Calculated properties

PBE run on rhombohedral RuCoNi2Al4 (space group R-3m, no. 166), (0001) biaxial strain, ε = -1.6% finished: density of states within about 0.2 eV of the Fermi level = 0.482 states/eV per atom, spin polarisation near the Fermi level = 9.81 %, largest spin moment on one atom = 0.698 μB, energy relative to the unstrained cell = 7.732 meV/atom, mean in-plane stress, positive in tension = -6.221 GPa
r2SCAN run on Nb3CN2 (space group P-3m1) finished: density of states within about 0.2 eV of the Fermi level = 0.437 states/eV per atom
LDA run on trigonal ZrTiNbN3 (space group P3m1, no. 156) finished: density of states within about 0.2 eV of the Fermi level = 0.397 states/eV per atom
optB88-vdW run on trigonal HfTi2N3 (space group P-3m1, no. 164), uniaxial strain ε = -1.5% along [0001] finished: density of states within about 0.2 eV of the Fermi level = 0.360 states/eV per atom, energy relative to the unstrained cell = 2.758 meV/atom, uniaxial stress, positive in tension = -5.611 GPa
PBEsol run on orthorhombic cobalt tetraphosphide (space group Immm, no. 71), under 3 GPa finished: density of states within about 0.2 eV of the Fermi level = 0.487 states/eV per atom
LDA run on trigonal WRuN2 (space group P3m1, no. 156) finished: density of states within about 0.2 eV of the Fermi level = 0.563 states/eV per atom
rev-vdW-DF2 run on AgIn2 (space group I4/mmm), started as I4/mmm finished: density of states within about 0.2 eV of the Fermi level = 0.431 states/eV per atom, mean Fermi velocity = 11.51 10⁵ m/s
PBEsol run on monoclinic Co5Ge2Si3 (space group C2/m, no. 12), (001) biaxial strain, ε = +1.5% finished: density of states within about 0.2 eV of the Fermi level = 0.527 states/eV per atom, spin polarisation near the Fermi level = 4.52 %, largest spin moment on one atom = 0.577 μB, energy relative to the unstrained cell = 2.797 meV/atom, mean in-plane stress, positive in tension = 2.896 GPa